Computed values

| crystal | case | method | remark | result |
|---|---|---|---|---|
| reaction SiF(CH3)2(OSiH3) + H3PO4 → SiF(CH3)2(OP(O)(OH)2) + SiH3(OH) in aqueous solution | 1 M undissociated species in pure water, implicit solvent only | LC-ωPBE-D3(BJ)/SMD//B3LYP-D4 | checked against only a few measurements | ΔG at 25 °C 6.9 kJ mol⁻¹ |
| H2O2 + SiH2(OH)(AsH2) reaction yielding H2O + SiH2(OH)(OAsH2) in water | 1 M undissociated species in pure water, implicit solvent only | PBE0-D3(BJ)/SMD//B3LYP-D4 | checked against only a few measurements | ΔG at 25 °C -366.6 kJ mol⁻¹ |
| H2O2 + Ge(OH)(GeH3)(SiH3)2 reaction yielding H2O + Ge(OH)(SiH3)2(OGeH3) in water | 1 M undissociated species in pure water, implicit solvent only | ωB97M-V/SMD//B3LYP-D4 | checked against only a few measurements | ΔG at 25 °C -360.2 kJ mol⁻¹; Δ_rE (electronic) -374.3 kJ mol⁻¹ |
| Si(OH)2(OSiH3)(CH2NH2) + H2O reaction yielding Si(OH)3(CH2NH2) + SiH3(OH) in water | 1 M undissociated species in pure water, implicit solvent only | DLPNO-CCSD(T)/CBS//B3LYP-D4 plus ωB97M-V/SMD solvation | checked against only a few measurements | ΔG at 25 °C -8.9 kJ mol⁻¹ |
| reaction H2O + Zr(OH)3(NHZr(OH)3) → Zr(OH)3(NH2) + Zr(OH)4 in aqueous solution | 1 M undissociated species in pure water, implicit solvent only | ωB97M-V/C-PCM//B3LYP-D4 | checked against only a few measurements | ΔG at 25 °C -82.9 kJ mol⁻¹ |
| H2O + GeH(OH)(SiH3)2 reaction yielding H2 + Ge(OH)2(SiH3)2 in water | 1 M undissociated species in pure water, implicit solvent only | ωB97M-V/C-PCM//B3LYP-D4 | checked against only a few measurements | ΔG at 25 °C -20.6 kJ mol⁻¹ |
| H2O + SiF3(OH) reaction yielding HF + SiF2(OH)2 in water | 1 M undissociated species in pure water, implicit solvent only | PBE0-D3(BJ)/SMD//B3LYP-D4 | checked against only a few measurements; the continuum hydrates HF too weakly | ΔG at 25 °C 18.9 kJ mol⁻¹ |
| S(O)2(OH)(OOH) + Ge(OH)2(SiH3)2 reaction yielding H2SO4 + Ge(OH)2(SiH3)(OSiH3) in water | 1 M undissociated species in pure water, implicit solvent only | PBE0-D3(BJ)/SMD//B3LYP-D4 | checked against only a few measurements | ΔG at 25 °C -456.8 kJ mol⁻¹ |
| reaction HBr + Mo(O)2(OH)(OMo(O)2(OH)) → Mo(O)2Br(OH) + Mo(O)2(OH)2 in aqueous solution | 1 M undissociated species in pure water, implicit solvent only | r2SCAN-D4/SMD//B3LYP-D4 | checked against only a few measurements | ΔG at 25 °C -15.0 kJ mol⁻¹ |
| formation of [Ga(OH)4]⁻ and NH3 from [Ga(OH)3(NH2)]⁻ and H2O in aqueous solution | 1 M undissociated species in pure water, implicit solvent only | LC-ωPBE-D3(BJ)/SMD//B3LYP-D4 | checked against only a few measurements | ΔG at 25 °C -49.7 kJ mol⁻¹ |
| aqueous reaction CH3C(O)OOH + H14Si9 (SMILES [SiH2]1[SiH]2[SiH2][SiH]3[SiH2][SiH]1[SiH2][SiH]3[SiH2]2) → CH3COOH + H14OSi9 (SMILES O1[SiH2][SiH]2[SiH2][SiH]3[SiH2][SiH]1[SiH]([SiH2]2)[SiH2]3) | 1 M undissociated species in pure water, implicit solvent only | LC-ωPBE-D3(BJ)/SMD//B3LYP-D4 | checked against only a few measurements | ΔG at 25 °C -467.2 kJ mol⁻¹ |
| SiHF(GeH3)2 + H2O reaction yielding SiF(OH)(GeH3)2 + H2 in water | 1 M undissociated species in pure water, implicit solvent only | PBE0-D3(BJ)/SMD//B3LYP-D4 | checked against only a few measurements | ΔG at 25 °C -69.0 kJ mol⁻¹ |
| reaction H2O + Ti(OH)2(OOH)(NHTi(OH)3) → Ti(OH)3(OOH) + Ti(OH)3(NH2) in aqueous solution | 1 M undissociated species in pure water, implicit solvent only | DLPNO-CCSD(T)/CBS//B3LYP-D4 plus ωB97M-V/SMD solvation | checked against only a few measurements | ΔG at 25 °C -53.8 kJ mol⁻¹ |
| SiF2(SiH3)2 + S(O)2(OH)(OOH) reaction yielding SiF2(SiH3)(OSiH3) + H2SO4 in water | 1 M undissociated species in pure water, implicit solvent only | LC-ωPBE-D3(BJ)/SMD//B3LYP-D4 | checked against only a few measurements | ΔG at 25 °C -564.6 kJ mol⁻¹ |
| CH3C(O)OOH + SiH(SiH3)(OSiH3)2 reaction yielding CH3COOH + SiH(OSiH3)3 in water | 1 M undissociated species in pure water, implicit solvent only | ωB97M-V/SMD//B3LYP-D4 | checked against only a few measurements | ΔG at 25 °C -555.8 kJ mol⁻¹; Δ_rE (electronic) -565.2 kJ mol⁻¹ |
| the aqueous reaction CH3C(O)OOH + [Si(OH)(BH3)(SiH3)2]⁻ → CH3COOH + [Si(OH)(BH3)(SiH3)(OSiH3)]⁻ | undissociated molecules at 1 mol/L in pure water, no explicit solvent | r2SCAN-D4/SMD//B3LYP-D4 | checked against only a few measurements | ΔG at 25 °C -502.3 kJ mol⁻¹ |
| aqueous reaction H2O2 + H14Si9 (SMILES [SiH2]1[SiH]2[SiH2][SiH]3[SiH2][SiH]1[SiH2][SiH]3[SiH2]2) → H2O + H14OSi9 (SMILES O1[SiH2][SiH]2[SiH2][SiH]3[SiH2][SiH]1[SiH]([SiH2]2)[SiH2]3) | 1 M undissociated species in pure water, implicit solvent only | LC-ωPBE-D3(BJ)/SMD//B3LYP-D4 | checked against only a few measurements | ΔG at 25 °C -462.8 kJ mol⁻¹ |
| reaction H2O2 + Sn(OH)3(OSi(OH)3) → Sn(OH)3(OOH) + Si(OH)4 in aqueous solution | 1 M undissociated species in pure water, implicit solvent only | ωB97M-V/SMD//B3LYP-D4 | checked against only a few measurements | ΔG at 25 °C 14.5 kJ mol⁻¹; Δ_rE (electronic) 28.6 kJ mol⁻¹ |
| the aqueous reaction HCl + Si(OH)3(OSiF(OH)2) → SiFCl(OH)2 + Si(OH)4 | undissociated molecules at 1 mol/L in pure water, no explicit solvent | PBE0-D3(BJ)/SMD//B3LYP-D4 | checked against only a few measurements | ΔG at 25 °C 14.2 kJ mol⁻¹ |
| the aqueous reaction Br2 + GaCl2(SbH2)(H2O) → SbH2Br + GaBrCl2(H2O) | undissociated molecules at 1 mol/L in pure water, no explicit solvent | PBE0-D3(BJ)/SMD//B3LYP-D4 | checked against only a few measurements | ΔG at 25 °C -235.3 kJ mol⁻¹ |
| reaction H2SO4 + Si(OH)(OSiH3)3 → Si(OH)(OSiH3)2(OS(O)2(OH)) + SiH3(OH) in aqueous solution | 1 M undissociated species in pure water, implicit solvent only | ωB97M-V/SMD//B3LYP-D4 | checked against only a few measurements | ΔG at 25 °C 21.8 kJ mol⁻¹; Δ_rE (electronic) 14.3 kJ mol⁻¹ |
| reaction H2O2 + Sn(OH)3(OSn(OH)3) → Sn(OH)3(OOH) + Sn(OH)4 in aqueous solution | 1 M undissociated species in pure water, implicit solvent only | LC-ωPBE-D3(BJ)/SMD//B3LYP-D4 | checked against only a few measurements | ΔG at 25 °C 11.4 kJ mol⁻¹ |
| reaction H2O2 + Hf(NH2)3(NHHf(NH2)3) → Hf(NH2)4 + Hf(NH2)3(OOH) in aqueous solution | 1 M undissociated species in pure water, implicit solvent only | r2SCAN-D4/SMD//B3LYP-D4 | checked against only a few measurements | ΔG at 25 °C -68.6 kJ mol⁻¹ |
| reaction Si(CH3)2(NH2)(NHSiH3) + H3PO4 → Si(CH3)2(NH2)(OP(O)(OH)2) + SiH3(NH2) in aqueous solution | 1 M undissociated species in pure water, implicit solvent only | r2SCAN-D4/SMD//B3LYP-D4 | checked against only a few measurements | ΔG at 25 °C -80.1 kJ mol⁻¹ |